{"compound": "tetragonal Cr5P4", "space_group": "I4/m, tetragonal", "system": "Mo at the Cr position (Mo_Cr) (12-fold site), substitution level 1/15", "method": "PBEsol", "density of states within about 0.4 eV of the Fermi level [states/eV per atom]": 0.586}
{"compound": "triclinic Nb5Mo5Si6", "space_group": "P1, triclinic", "system": "neutral Si vacancy (V_Si) (site 4 of 5), 32-atom supercell", "method": "PBEsol", "density of states within about 0.4 eV of the Fermi level [states/eV per atom]": 0.616}
{"compound": "monoclinic Zr2VCoCu2", "space_group": "C2/m, monoclinic", "method": "AM05", "density of states within about 0.4 eV of the Fermi level [states/eV per atom]": 1.074, "energy of mixing from Zr2VCo3 and Zr2VCu3 in the R-3m structure [meV/atom]": 18.70}
{"compound": "monoclinic V5S8 (pentavanadium octasulfide)", "space_group": "C2/m, monoclinic", "system": "Ru at the vanadium position (Ru_V) (site 1 of 3), substitution level 1/10", "method": "PBEsol", "density of states within about 0.4 eV of the Fermi level [states/eV per atom]": 0.622, "spin polarisation near the Fermi level [%]": 10.66, "net spin moment of the cell [μB]": 1.534, "largest spin moment on one atom [μB]": 1.311}